Calculated properties

r²SCAN run on Fe13Co3 [Amm2] finished: bare plasma frequency ωpl = 5.86 eV, root-mean-square Fermi velocity = 5.73 ×10⁵ m/s, electrical resistivity times electron MFP = 10.6 ×10⁻¹⁶ Ω m², lowest Drude plasma frequency = 5.85 eV, ħω_p (max) = 5.88 eV, ρλ product along the best axis = 10.1 ×10⁻¹⁶ Ω m²
r²SCAN run on MgPd2Ga8 [#12] finished: bare plasma frequency ωpl = 4.99 eV, root-mean-square Fermi velocity = 7.07 ×10⁵ m/s, electrical resistivity times electron MFP = 15.1 ×10⁻¹⁶ Ω m², lowest Drude plasma frequency = 4.06 eV, ħω_p (max) = 5.81 eV, ρλ product along the best axis = 11.1 ×10⁻¹⁶ Ω m²